Calculated properties

- bare TiN(100) surface, reaction NiCp2 → Ni(C5H5)* + C5H5* (NiCp2 = bis(cyclopentadienyl)nickel) at a full inhibitor layer of aniline (bound by aniline → C6H6N* + ½ H2; 4.5 per nm²), less one molecule per cell,, 1.78 nm² cell: rev-vdW-DF2//r2SCAN+rVV10 (remark: not checked against measurements; from a constrained structure, not a true saddle) transition-state energy (relative to the separated reactants) 3.00 eV, activation barrier (from the adsorbed state) 3.61 eV, shift of the transition-state energy by the inhibitor (inhibited less uninhibited surface, each at its best site) 4.51 eV
- amorphous HfO2 with 6.7 OH per nm², reaction [CHO2]* + Hf(NMe2)4 → NMe2* + [CHO2]Hf(NMe2)3* (Hf(NMe2)4 = tetrakis(dimethylamido)hafnium) at a full inhibitor layer of HCOOH (bound by HCOOH + OH* → CHO2* + H2O; 6.7 per nm²), less one molecule per cell,, 1.19 nm² cell: optB88-vdW//r2SCAN+rVV10 (remark: not checked against measurements; from a constrained structure, not a true saddle; one patch of a glass that a learned potential made) transition-state energy (relative to the separated reactants) -1.30 eV
- clean (110) facet of W, reaction ZrCp(NMe2)3 → Zr(C5H5)(NMe2)2* + NMe2* (ZrCp(NMe2)3 = (cyclopentadienyl)tris(dimethylamido)zirconium) at a full inhibitor layer of butanethiol (bound by BuSH → C4H9S* + ½ H2; 6.1 per nm²), less one molecule per cell,, 1.48 nm² cell: optB88-vdW//r2SCAN+rVV10 (remark: not checked against measurements; a surface atom is drawn up, over an unknown barrier; from a constrained structure, not a true saddle; the reference layer relaxed to a lower form) transition-state energy (relative to the separated reactants) 5.67 eV, activation barrier (from the adsorbed state) 6.51 eV, shift of the transition-state energy by the inhibitor (inhibited less uninhibited surface, each at its best site) 8.23 eV
- clean (111) facet of Cu, reaction [C2H3O2]* + HfCp2Me2 → Me* + [C2H3O2]Hf(C5H5)2Me* (HfCp2Me2 = bis(cyclopentadienyl)dimethylhafnium) at a full inhibitor layer of acetic acid (bound by AcOH → C2H3O2* + ½ H2; 6.7 per nm²), 1.48 nm² cell: r2SCAN+rVV10 (remark: not checked against measurements) transition-state energy (relative to the separated reactants) 1.40 eV, activation barrier (from the adsorbed state) 1.86 eV